With r²SCAN ΔSCF on r²SCAN+rVV10 geometries, we obtain for a surface Si atom (bonded to 2 Co and Si, and to F and C of the adsorbate; 0.6 Å above the adsorbate-free surface's top heavy atom) beside reacted CF2 (split into CF (on Co and Si) and F (on Si)) on clean Si-Co-Si trilayer-terminated CoSi2(111) (coverage 0.91 per nm²) (remark: its lab check passed, but had no case like this; other products may be lower) a Si 2p3/2 core-level binding energy (CLBE, Fermi-level reference, aligned to one measured peak) of 100.03 eV, a Si 2p3/2 core-level shift with respect to the substrate line of 0.64 eV, a Si 2p3/2 initial-state shift vs. the substrate line of 0.31 eV and a final-state relaxation term in BE(Si 2p3/2) − BE(substrate Si 2p3/2) of 0.33 eV.